We ran r2SCAN+rVV10 on the band of the symmetric B-H stretch of BH2 bonded to two Ge (one mode per cell) at the reacting site after the step B2H6(g) → BH3* + BH3(g) (at the two atoms of one dimer (bare Ge and bare Ge)) on otherwise H-covered Si(001)-2×1, with its top layer of Ge (in-plane cell area of 2.4 nm²) (remark: the product may have lower forms) and found that its harmonic wavenumber is 2525 cm-1, its anharmonic wavenumber (Morse estimate) is 2423 cm-1 and its harmonic wavenumber with D in place of H is 1820 cm-1.